We ran rev-vdW-DF2+U on TiHf₂O₆ in #21 and found that its computed bandgap is 4.44 eV.
When In₂B₃N₅ in #42 (pressurized to 0.5 GPa) is calculated with rev-vdW-DF2, the computed bandgap is 1.85 eV.
We ran HSE on HfGeSi₂O₈ in #119 and found that its computed bandgap is 3.25 eV.
When GeSi₃C₃Sn in #25 (+1.5% axial strain in the [100] direction) is calculated with GFN1-xTB (tight binding), the computed bandgap is 0.00 eV.
We ran GW (G0W0 from PBE) on SrMgS₂ in #166 and found that its computed bandgap is 4.00 eV.
We ran GGA-PBE on Si7C in P-43m (+3% uniaxial strain along [001], other dimensions held) and found that its computed bandgap is 0.00 eV.
We ran GGA-PBEsol on Hg₂TeS in #166 (same cell size and shape as Ga₂TeS) and found that its computed bandgap is 0.00 eV.
When wurtzite MgS in P63mc is calculated with GGA-PBE, the computed bandgap is 3.38 eV.